DFT results

compound  case  theory  remark  result
gaseous GeF  name: fluorogermylidyne radical  ωB97M-V//ωB97X-D3(BJ)  not checked against measurements  vertical ionization energy 7.52 eV; adiabatic ionization energy 7.43 eV; vertical electron affinity 0.81 eV; adiabatic electron affinity 0.90 eV; anion vertical detachment energy 0.98 eV
gaseous SnMe(OMe)  name: methoxo(methyl)tin  ωB97M-V//ωB97X-D3(BJ)  not checked against measurements  vertical ionization energy 8.39 eV; adiabatic ionization energy 8.09 eV; vertical electron affinity 0.50 eV; adiabatic electron affinity 0.66 eV; anion vertical detachment energy 0.85 eV
gaseous Co(allyl)(CO)3  name: (allyl)tricarbonylcobalt  PBE0-D3(BJ)//ωB97X-D3(BJ)  not checked against measurements; the double hybrid and the other functionals disagree  vertical ionization energy 7.60 eV; adiabatic ionization energy 6.99 eV; adiabatic electron affinity (the anion is rearranged) 0.86 eV
gaseous Nb(NtBu)(NEt2)3  name: (tert-butylimido)tris(diethylamido)niobium (TBTDEN)  ωB97M-V//ωB97X-D3(BJ)  not checked against measurements  vertical ionization energy 7.19 eV; adiabatic ionization energy 6.72 eV; adiabatic electron affinity 0.08 eV; anion vertical detachment energy 0.83 eV
gaseous PHBr2  name: dibromophosphine  CCSD(T)//ωB97X-D3(BJ)  -  vertical ionization energy 9.87 eV
gaseous SnMe3(NH2)  name: amidotrimethyltin  ωB97M-V//ωB97X-D3(BJ)  not checked against measurements  vertical ionization energy 8.88 eV; adiabatic ionization energy 8.17 eV
gaseous YBr2  name: yttrium dibromide  ωB97M-V//ωB97X-D3(BJ)  not checked against measurements  vertical ionization energy 6.62 eV; adiabatic ionization energy 6.54 eV; vertical electron affinity 1.50 eV; adiabatic electron affinity 1.70 eV; anion vertical detachment energy 1.77 eV
gaseous Sn(SH)4  name: tetrakis(sulfanyl)tin  CCSD(T)//ωB97X-D3(BJ)  not checked against measurements  vertical ionization energy 9.78 eV; adiabatic ionization energy 9.08 eV; vertical electron affinity 0.40 eV; adiabatic electron affinity 1.50 eV; anion vertical detachment energy 2.69 eV
gaseous BMe2(NEtMe)  name: (ethylmethylamino)dimethylborane  r2SCAN-D4//ωB97X-D3(BJ)  this method's mean absolute error is over its lab check's limit  vertical ionization energy 8.55 eV
gaseous MoCl5(NHtBu)  name: (tert-butylamido)pentachloromolybdenum  r2SCAN-D4//ωB97X-D3(BJ)  not checked against measurements; the neutral has a lower form  vertical ionization energy 9.39 eV; vertical electron affinity 3.51 eV; adiabatic electron affinity (the anion is in loosely held pieces) 4.51 eV
gaseous CuO  name: copper monoxide  B2GP-PLYP-D3(BJ)//ωB97X-D3(BJ)  not checked against measurements  vertical ionization energy 9.37 eV; adiabatic electron affinity 1.99 eV; anion vertical detachment energy 2.00 eV
gaseous GeH2  name: germylene  r2SCAN-D4//ωB97X-D3(BJ)  this method's mean absolute error is over its lab check's limit  vertical ionization energy 9.43 eV
gaseous InMe2(NH2)  name: amidodimethylindium  CCSD(T)//ωB97X-D3(BJ)  not checked against measurements  vertical ionization energy 8.83 eV; adiabatic ionization energy 8.11 eV; adiabatic electron affinity 0.24 eV; anion vertical detachment energy 0.92 eV
gaseous MoCl(NH2)  name: amidochloromolybdenum  r2SCAN-D4//ωB97X-D3(BJ)  not checked against measurements  vertical ionization energy 8.12 eV; adiabatic ionization energy 7.59 eV; vertical electron affinity 0.55 eV
gaseous SiH2(NEt2)  name: (diethylamido)dihydridosilicon  PBE0-D3(BJ)//ωB97X-D3(BJ)  not checked against measurements  vertical ionization energy 6.92 eV; adiabatic ionization energy 6.22 eV; vertical electron affinity 0.26 eV; adiabatic electron affinity 1.00 eV; anion vertical detachment energy 1.81 eV
gaseous WCl4(NH2)  name: amidotetrachlorotungsten  r2SCAN-D4//ωB97X-D3(BJ)  not checked against measurements  vertical ionization energy 8.22 eV; adiabatic ionization energy 8.08 eV; vertical electron affinity 2.45 eV; adiabatic electron affinity 2.69 eV; anion vertical detachment energy 2.90 eV
gaseous Ru(CO)(NH3)  name: ammine(carbonyl)ruthenium  B2GP-PLYP-D3(BJ)//ωB97X-D3(BJ)  not checked against measurements  vertical ionization energy 6.87 eV
gaseous Ru(allyl)Br(CO)2  name: (allyl)bromodicarbonylruthenium  B2GP-PLYP-D3(BJ)//ωB97X-D3(BJ)  not checked against measurements  vertical ionization energy 8.32 eV; adiabatic ionization energy 8.17 eV; vertical electron affinity 1.52 eV; adiabatic electron affinity 2.09 eV; anion vertical detachment energy 2.52 eV
gaseous Si(iBu)F2  name: difluoro(isobutyl)silicon  B2GP-PLYP-D3(BJ)//ωB97X-D3(BJ)  not checked against measurements  vertical ionization energy 8.45 eV; adiabatic ionization energy 7.06 eV; vertical electron affinity 0.85 eV; anion vertical detachment energy 2.17 eV
gaseous SiCl2(OSiMe3)  name: dichloro(trimethylsiloxo)silicon  r2SCAN-D4//ωB97X-D3(BJ)  not checked against measurements  vertical ionization energy 8.62 eV; adiabatic ionization energy 7.06 eV; vertical electron affinity 1.21 eV; adiabatic electron affinity 2.31 eV; anion vertical detachment energy 3.28 eV
gaseous SiBr2  name: dibromosilylene  r2SCAN-D4//ωB97X-D3(BJ)  this method's mean absolute error is over its lab check's limit  vertical ionization energy 9.40 eV
gaseous WF4Cl2  name: dichlorotetrafluorotungsten  B2GP-PLYP-D3(BJ)//ωB97X-D3(BJ)  not checked against measurements  vertical ionization energy 12.46 eV; adiabatic ionization energy 11.20 eV; vertical electron affinity 3.27 eV; adiabatic electron affinity 3.57 eV; anion vertical detachment energy 3.88 eV
gaseous Sn(OAc)  name: (acetato)tin  r2SCAN-D4//ωB97X-D3(BJ)  not checked against measurements  vertical ionization energy 6.80 eV; adiabatic ionization energy 6.67 eV; vertical electron affinity 0.49 eV; adiabatic electron affinity (the anion is rearranged) 0.87 eV; anion vertical detachment energy (the anion is rearranged) 1.55 eV
gaseous ZrF2Cl  name: chlorodifluorozirconium  PBE0-D3(BJ)//ωB97X-D3(BJ)  -  vertical ionization energy 8.19 eV